DFT results

With DFT-PBEsol, we obtain for monoclinic Zn₂Sb₂O₇ (C2/m) (+1.2% strain applied along the [001] axis) an atomic volume of 14.5 Å^3/atom.
Calculations on monoclinic CoPt₃Hf₄ (Pm) with DFT-r2SCAN yield a computed E_gap of 0.00 eV.
With PBEsol+D3, we obtain for cubic Cs₃SO₄Br (P-43m) a formation enthalpy of -1.86 eV per atom.
With SCAN+rVV10, we obtain for tetragonal ordered Mg₀.₂Cd₀.₄Zn₀.₄O (I-4m2) ((001) plane strained biaxially by +1.6%) an atomic volume of 13.4 Å^3/atom.
Calculations on cubic VRbN₂ (Fd-3m) with DFT-PBEsol (remark: doubtful) yield a total (electronic + ionic) dielectric constant of 77.7.
Calculations on MgGa6Al (P4/mmm) (at 10 GPa) with DFT (LDA) yield a DOS within ~0.2 eV of E_F of 0.342 states/eV per atom.
Calculations on trigonal GaCuNi₃Ca₂Si (P3m1) with MACE-MPA-0 (machine-learned potential) yield a formation enthalpy of -0.41 eV per atom.
Calculations on trigonal Ga₂NSb (P3m1) (external pressure of 10 GPa) with DFT-r2SCAN (remark: without LO-TO splitting) yield a highest Γ-point phonon frequency of 616 cm-1.
Calculations on tetragonal Al₂Ni₅Y (I4/mmm) with PBEsol+DMFT yield a maximum long-time d-shell magnetic moment in the paramagnetic phase of 0.061 Bohr magnetons, an instantaneous d-shell moment (maximum over sites) of 1.004 Bohr magnetons and a quasiparticle mass renormalisation of 1.284.
Calculations on tetragonal NpSbTe (P4/nmm) with DFT-r2SCAN yield a formation enthalpy of -1.11 eV per atom.
With WC, we obtain for orthorhombic In₂S₂Te (Immm) a minimum optical phonon frequency ω_min at the Γ point (imaginary modes negative) of -44.76 cm-1.
Calculations on VPd2Cu (Fmmm) with DFT-PBEsol (remark: doubtful: it relaxed to a cell whose proportions differ from the given one's by over 8%) yield a DOS within ~0.4 eV of E_F of 0.786 states/eV per atom and a largest on-site spin moment of 1.062 Bohr magnetons.
With DFT-HSE06, we obtain for ZrCoNiCu (Pmmm) a computed E_gap of 0.00 eV.
Calculations on rhombohedral NaCl₃ (R-3m) with DFT-r2SCAN yield an atomic volume of 28.3 Å^3/atom.
Calculations on cubic Ir₄MnSc (F-43m) with DFT-r2SCAN (remark: not the ground state) yield a net magnetic moment μ of 0.87 μB/atom.
Calculations on monoclinic In₂Al₃N₂Sb₃ (Cm) with DFT-r2SCAN yield an atomic volume of 22.5 Å^3/atom.